First-principles data

When one adsorbed Cl atom on the bare (110) surface of InP is calculated with r2SCAN+rVV10, the d_min(adatom–In) at the lowest-energy adsorption site is 2.38 Å, the height above the topmost atom of the clean surface at the most stable adsorption site is 1.63 Å, the Bader charge at the preferred adsorption site is -0.64 e and the absolute value of the Hirshfeld-projected spin moment on the adatom, most stable site is 0.00 μB.